formula & symmetry & system & functional & remark & result & experiment \\
\hline
CaMg2CdTe4 & I4/mmm & - & HSE06 & - & theoretical E_gap 0.75 eV & - \\
La3MoO6 & R-3 & - & r2SCAN & not the ground state; doubtful: two programs disagree under PBEsol & theoretical largest energy gap near the Fermi level 1.265 eV & - \\
P2-NaCoO2 & - & - & HSE06 & - & density ρ 5.085 g/cm3; mean NN distance 2.024 Å; average nearest-neighbor distance around Na (CN = 2) 2.326 Å & - \\
Al8P5Bi2As & Pm & - & r2SCAN & - & hole eff. mass (directional harmonic avg.) 0.277 mₑ; mixing energy relative to Al8P5As3 and Al8P5Bi3 in the Pm structure 12.23 meV per atom & - \\
TaAuAg & P4/nmm & (110) surface, 6.0 Å thick & r²SCAN+SOC & doubtful: it includes the strain energy of another functional's geometry & surface energy 1.77 J/m2 & - \\
In3GaSe4 & Cm & sheet, 2 layers & TASK & - & conduction-band effective mass 0.21 mₑ & - \\
NaInSe2 & R-3m & (11-20) surface, 9.9 Å thick & PBEsol & - & theoretical minimum direct energy gap 0.995 eV & - \\
Y2GaTe & Cmcm & (001) surface, 10.3 Å thick & LDA & - & DOS within ~0.2 eV of EF 0.747 states/eV per atom & - \\
Ca4Pd3Ag & Pmm2 & - & PET-OMAD-S (machine-learned potential) & - & V/N 23.2 Å³/atom & - \\
LaYS2 & R-3m & neutral La vacancy, 28-atom supercell & PBEsol & - & DOS within ~0.4 eV of EF 0.419 states/eV per atom & - \\
Ti2V2Mn & I4/mmm & (110) surface, 6.4 Å film & r2SCAN & doubtful & surface energy 2.09 J/m2 & - \\
TlHCl2 & P2_1/m & freestanding sheet, 2-layer stack & HSE06 & - & theoretical E_gap 4.19 eV & - \\
ordered InP0.5As0.5 & Pmn2_1 & Ge incorporated on the In sublattice (next to 4 As), 1 in every 16 substituted & HSE06 & - & theoretical largest energy gap near the Fermi level 0.468 eV; theoretical energy of the lowest unoccupied state relative to the highest occupied state 0.000 eV & - \\
PbCdSn2Te4 & P2/m & neutral Te vacancy (next to 1 Cd, 2 Pb and 3 Sn), 32-atom supercell & PBEsol & - & theoretical energy of the lowest unoccupied state relative to the highest occupied state 0.000 eV & - \\
Ta4Mo & I4/m & (100) surface, 18.2 Å film & HSE06 & - & electron work function 4.04 eV & - \\
ordered Ga0.4Al0.6P & I-4m2 & neutral interstitial O atom, 50-atom host supercell, chemical potentials taken from the elemental phases & PBEsol+D3(BJ) & doubtful: it includes the strain energy of another functional's geometry & ΔEf -2.20 eV & - \\
inverse spinel NiFe2O4 & Imma & - & HSE12s & - & theoretical largest energy gap near the Fermi level 3.356 eV; theoretical energy of the lowest unoccupied state relative to the highest occupied state 3.356 eV; largest on-site spin moment 4.304 Bohr magnetons & NiFe2O4 (Fd-3m): ordered moment 4.73 μB (for Fe, octahedral site, neutron diffraction) \\
Sr4Ti3O10 & I4/mmm & Br substituting for O (site 1 of 4), 10% Br & AM05 & - & M_tot per cell 1 Bohr magnetons; largest on-site spin moment 0.804 Bohr magnetons & - \\
CaZn2AlSi & I-4m2 & - & HSE06 & - & DOS within ~0.4 eV of EF 0.182 states/eV per atom & - \\
Au3Sn3Bi & R-3 & - & r2SCAN & - & formation enthalpy 0.00 eV/atom & - \\
RuCu4Al5 & Cm & neutral Ru-on-Al antisite (next to 5 Al, 5 Cu and 1 Ru), 30-atom cell & PBEsol & - & DOS within ~0.4 eV of EF 0.404 states/eV per atom & - \\
WAs2 & C2/m & Ga incorporated on the W sublattice, 1 in every 12 substituted & MACE-MPA-0 (machine-learned potential) & - & substitution energy E_sub 1.28 eV & - \\
RuRh2Pt & I-4m2 & - & r2SCAN & - & V/N 14.0 Å³/atom & - \\
MgAu4Zn2Al & R-3m & (10-10) surface, 6.5 Å thick & PBEsol & - & electron work function 4.36 eV & - \\